DFT results

We ran r²SCAN+rVV10 on Te2Se2O3 (P1) and found that its volume is 21 Å^3/atom.
When Bi6IrO12 (R-3) is calculated with DFT (r2SCAN), the stabilisation energy of the lowest-energy order found (collinear or non-collinear) with respect to the candidate's own magnetic order is 0.0 meV per magnetic atom, the energy lowering due to spin noncollinearity with the structure frozen is 0.0 meV per magnetic atom, the noncollinear stabilization energy relative to the most stable collinear configuration is 0.0 meV per magnetic atom, the E(lowest coplanar or collinear) − E(noncoplanar) is 0.0 meV per magnetic atom, the energy gain of the most stable spin configuration, collinear or otherwise, over ferromagnetic alignment is 83 meV per magnetic atom and the magnetisation with non-collinear order allowed is 0.00 T.